First-principles data

NiPt2Fe [P4/mmm], germanium-for-iron substitution, 1 of 8 replaced | DFT-HSE06 (remark: doubtful: the cell isn't fully relaxed) | density of states N(E) averaged over approximately EF ± 0.4 eV 0.268 states/eV per atom | spin polarization near the Fermi level -29.57 % | total magnetization of the cell 39.82 μ_B | maximum spin magnetic moment on a single atom 3.761 μ_B
Ti4MgN5 [Immm], neutral native nitrogen interstitial, 50 atoms per supercell | BEEF-vdW | density of states N(E) averaged over approximately EF ± 0.4 eV 0.310 states/eV per atom
Al15Ti16Ge [I4/mmm] | DFT-PBEsol | density of states N(E) averaged over approximately EF ± 0.4 eV 0.857 states/eV per atom
NbWMoSe6 [Cm], N substituting for Se (site 3 of 6), 1 in 18 | rev-vdW-DF2 | density of states N(E) averaged over approximately EF ± 0.4 eV 0.419 states/eV per atom